DFT results

[HSE06 hybrid DFT] wurtzite AlN (P63mc), Au on Al's site, charge +1, spin 3/2, about C3v symmetry, nucleus: N with 3 Al at 1.89 to 1.90 Å and 1 Au at 2.12 Å, 2.12 Å from the atom with the most spin: nitrogen-14 hyperfine interaction tensor eigenvalue closest to zero = 0.17 MHz, principal component of A(¹⁴N) with the second-largest magnitude = 0.17 MHz, largest-magnitude principal component of the nitrogen-14 hyperfine interaction = 17.3 MHz, core spin-polarisation contribution to the ¹⁴N Fermi contact term = -7.08 MHz